Simulation summary

According to r2SCAN shifted to the HSE06 gap + SOC, YAg2BiS4 (P2/m) has a refractive index at 589 nm (at 6° from a) of 4.21, a refractive index at 589 nm (nearly perpendicular to the ab plane) of 4.81 and a refractive index at 589 nm (along b) of 4.84.